First-principles data

Calculations on ThZr2O6 [P-31m] with PBEsol yield a formation enthalpy of -3.53 eV atom⁻¹.